Simulation summary

1. ordered Sn0.25Ge0.75S2 (C2): DFT (LDA) (remark: doubtful: it relaxed to a cell whose proportions differ from the given one's by over 8%) formation energy -0.42 eV/atom
2. PtTa4 (Fmmm): MS-PBEl DOS within ~0.2 eV of E_F 1.030 states/eV per atom